wurtzite GaN (P63mc), B on Ga's site next to Li on Ga's site, net spin 1 μB at charge +1 and 0 μB at charge 0, in a metastable form at charge +1 / HISS (remark: the same atoms are lower as another defect) / total mass-weighted distortion ΔQ (+1/0): 1.91 amu^½ Å / largest single-atom relaxation between charge states +1 and 0: 0.23 Å
ordered Hf0.5Zr0.5O2 (Pc, no. 7), point defect S(O), O site, 2 Hf + 1 Zr neighbours at a mean 2.11 Å, net moment 0 μB at charge +2 and 1 μB at charge +1, metastable form at charge +1 / r2SCAN (remark: one charge is never the lowest (negative U)) / total mass-weighted distortion ΔQ (+2/+1): 6.08 amu^½ Å / largest single-atom relaxation between charge states +2 and +1: 0.70 Å
alpha-Al2O3, point defect Ge(Al), N↑ − N↓ equivalent to 1 μB at q = 0 and 0 μB at q = -1 / DD-r²SCAN (remark: one charge is never the lowest (negative U)) / total mass-weighted distortion ΔQ (0/-1): 2.20 amu^½ Å / largest single-atom relaxation between charge states 0 and -1: 0.18 Å
4H-SiC, defect pair of Cl incorporated on the C sublattice and vanadium incorporated on the Si sublattice, on the quasi-cubic site of C and the quasi-cubic site of Si, net spin 1 μB at charge +3 and 2 μB at charge +2 / HISS / total mass-weighted distortion ΔQ (+3/+2): 1.39 amu^½ Å / largest single-atom relaxation between charge states +3 and +2: 0.17 Å
monoclinic HfO2 (P21/c), S on O's site next to interstitial H, on the O site with 3 Hf neighbours at a mean 2.08 Å, net spin 0 μB at charge +3 and 1 μB at charge +2 / HISS (remark: it has rearranged away from the named sites; one charge is never the lowest (negative U)) / total mass-weighted distortion ΔQ (+3/+2): 3.93 amu^½ Å / largest single-atom relaxation between charge states +3 and +2: 0.45 Å
beta-Ga2O3 (C2/m, no. 12), N(O)-H(i) pair, O site surrounded by 3 Ga atoms averaging 1.87 Å away, m_tot(q = +1) = 1 μB, m_tot(q = 0) = 0 μB, q = +1 not in its ground-state configuration / DD-r²SCAN (remark: one charge is never the lowest (negative U)) / total mass-weighted distortion ΔQ (+1/0): 3.49 amu^½ Å / largest single-atom relaxation between charge states +1 and 0: 0.25 Å